Simulation summary

r2SCAN ΔSCF on r2SCAN+rVV10 geometries run on surface-hydroxylated m-HfO2(-111) (2.3 OH_t and 2.3 OH_br per nm²), N atom (bonded to H and 2 C, and to Hf of the surface; donating an H bond to O) of intact adsorbed HNMe2, coverage 0.76 per nm² (remark: not checked against measurements) finished: core-level N 1s binding-energy shift (relative to N bonded to H and 2 C in gaseous HNMe2) = -0.30 eV, initial-state part of the N 1s shift (relative to N bonded to H and 2 C in gaseous HNMe2) = 1.41 eV, final-state (screening) part of the N 1s shift (relative to N bonded to H and 2 C in gaseous HNMe2) = -1.71 eV
r2SCAN + transition-state theory run on H_i defect in amorphous In-Ga oxide, cation ratio In:Ga = 2:1, 180-atom sample no. 1 (remark: a learned potential made the glass; the activation energy is too high, to judge by measurements) finished: Arrhenius activation energy of the defect diffusivity (q = +1, 100–400 °C) = 1.35 eV, log10 of the pre-exponential factor of the diffusion coefficient in cm²/s, q = +1, from 100 to 400 °C = -1.2
r2SCAN + Boltzmann transport with electron-phonon scattering run on HfAu (P4/nmm, #129) (remark: this method missed its lab check) finished: ρph along the a axis at 295 K = 13.2 uOhm cm, ρc(295 K), phonon-limited = 25.7 uOhm cm, resistivity due to phonon scattering at T = 295 K (1/σ_avg, with σ averaged over directions) = 15.8 uOhm cm, phonon-limited electron mean free path at 295 K, calculated as ρλ divided by the phonon-limited resistivity = 9.22 nm
ωB97M-V//ωB97X-D3(BJ) run on gas-phase reaction Si(CH3)3(NHSi(CH3)3) + Si(O)(OSiH3)3 → Si(CH2)(CH3)2(NHSi(CH3)3) + Si(OH)(OSiH3)3, second reactant: a molecular model of a non-bridging oxygen, which is an Si-O radical; surface modeled: silica (remark: not checked against measurements) finished: enthalpy of reaction at 298 K = -84.3 kJ/mol, Gibbs free energy of reaction at 100 °C and 1 bar = -85.8 kJ/mol, Gibbs free energy of reaction at 200 °C and 1 bar = -86.8 kJ/mol, Gibbs free energy of reaction at 300 °C and 1 bar = -88.0 kJ/mol, Gibbs free energy of reaction at 400 °C and 1 bar = -89.4 kJ/mol
RPBE run on Mo3Si (Pm-3n, #223), Cu replacing Si (Cu_Si) (remark: not checked against measurements) finished: formation energy above that of the most favorable Cu site, at the Mo-rich extreme where the formation energy of a native defect falls to zero = 0.00 eV, formation energy above that of the most favorable Cu site, at the Si-rich extreme where the formation energy of a native defect falls to zero = 0.84 eV, formation energy above that of the most favorable Cu site, for chemical potentials at the middle of their allowed range = 0.00 eV
transition-state theory on ωB97M-V//r2SCAN+rVV10 run on amorphous SiO2 with 4.1 OH per nm², dicarbonyl(methylcyclopentadienyl)(nitrosyl)molybdenum adsorbed, 1.45 nm² cell, gas at 10 Pa (remark: not checked against measurements; one patch of a glass that a learned potential made; the slab has a lower form) finished: log10(equilibrium coverage) of the molecularly adsorbed species at 250 °C, as a fraction of sites and with reactions neglected = -3.1
ωB97M-V//ωB97X-D3(BJ) run on gaseous AlH(SiMe3), name: hydrido(trimethylsilyl)aluminium finished: cation energy change on optimisation from the neutral molecule's geometry = -0.81 eV, ΔE_relax (anion, neutral geometry → anion geometry) = -0.47 eV
r2SCAN+rVV10//rev-vdW-DF2 run on Ru(tmm) adsorbed on Ru(0001) precovered with 11.8 O per nm², 1.02 nm² cell, tmm: trimethylenemethane (remark: the same calculation in rev-vdW-DF2 missed its lab check on clean surfaces) finished: formation energy E_f with respect to solid ruthenium and gaseous CH4 and H2 = 5.30 eV
ωB97M-V//ωB97X-D3(BJ) run on the gas-phase dissociative electron attachment e⁻ + WO(OMe) → WO⁻ + OCH3 (remark: not checked against measurements) finished: thermodynamic threshold (T = 0 K) = 3.29 eV
HSE06 run on alpha-Al2O3 (R-3c, #167), In replacing Al (In_Al), charge +1, spin 1/2, about C1 symmetry, nucleus: O with 3 Al at 1.86 to 2.06 Å and 1 In at 2.37 Å, with the most spin finished: smallest-magnitude principal value of the ¹⁷O hyperfine tensor = 36.8 MHz, ¹⁷O A-tensor eigenvalue of intermediate magnitude = 37.2 MHz, largest-magnitude principal value of the ¹⁷O hyperfine tensor = -213 MHz, core spin-polarisation contribution to A_iso(¹⁷O) = 70.3 MHz
LAK with a full core hole on r2SCAN geometries run on a-InGaZnO4 at a low density of 5.53 g/cm³, O atom (neighbours Ga at 1.83 Å (which has 4 O), Ga at 1.90 Å (5 O), Zn at 1.97 Å (4 O)), defect-free, quenched sample 4, 1 eV broadening, energy scale calibrated to ZnO's measured peak (remark: not checked against measurements; a learned potential made the glass) finished: height of the only peak in the O K-edge absorption cross-section = 1.35 Mb
r2SCAN-D4//ωB97X-D3(BJ) run on the gas-phase dissociation MoBr(CO) → Mo(CO) + Br (remark: not checked against measurements) finished: bond dissociation energy D_0 = 4.22 eV
PBEsol (partly with r2SCAN force constants) + T-matrix and Boltzmann transport run on c-Si, Ta at a substitutional site (Ta_Si), charge -1, 2 unpaired electrons, no free-carrier scattering (remark: the same calculation in r2SCAN missed its lab check on dopants that give free carriers; leaves out scattering by the defect's spin or reorientation; rough, as it's largely extrapolated to long waves; from a small supercell, whose images affect the defect strongly) finished: kL (300 K, defect conc. 1e21 cm⁻³) = 13.5 W/(m K)
optB88-vdW//r2SCAN+rVV10 run on a-Si3N4 surface bearing 4.3 NH2 groups and 4.3 NH groups per nm², reaction [C4H7O2]* + Mo(CO)6 → [C4H7O2]Mo(CO)5* + CO at a full inhibitor layer of butanoic acid (bound by nPrCOOH + NH2* → C4H7O2* + NH3; 4.3 per nm²), 1.16 nm² cell (remark: not checked against measurements; its edge-sharing tetrahedra may be unusually reactive; one patch of a glass that a learned potential made; the slab has a lower form) finished: ETS − E(separated reactants) = 0.64 eV, activation energy from the adsorbed state = 1.30 eV, reaction energy before product desorption, relative to the separated reactants = 0.18 eV, overall reaction energy, separated reactants to separated products = 0.20 eV
RPBE//rev-vdW-DF2 run on reaction ScCp2Cl* + H* → ScCpCl* + CpH* on Sc/Si-terminated ScSi(010) (axes c < a < b) (remark: the saddle is only one stage's, and another may be higher; DFT didn't follow the whole path) finished: transition-state energy relative to the separately adsorbed reactants = 1.36 eV
DD-PBE0 on HSE06 geometries run on zinc-blende GaAs, vacancy–H complex (V_Ga–H_i), charge -1, spin 1/2, about Cs symmetry, nucleus: Ga with 4 As at 2.46 to 2.49 Å, 2.47 Å from the atom with the most spin, mean of 2 alike (remark: probably depends on the cell's size) finished: Voronoi atomic spin population ρ = 0.028 electrons